Computed values

N12 run on LiNbO3 (Pm), P substituting for O (2-fold site), 1 in 18 (remark: doubtful: it includes the strain energy of another functional's geometry) finished: substitution energy E_sub = 6.13 eV
PET-OMat-S (machine-learned potential) run on AgCdCuSe4Sn (I-4, #82), S_Se defect, 1 in every 20 substituted finished: substitution energy E_sub = -0.04 eV